DFT results

When calcium antimonide (space group Pnma, #62) is calculated with r²SCAN and r²SCAN+rVV10, the highest polar longitudinal frequency is 227 cm-1.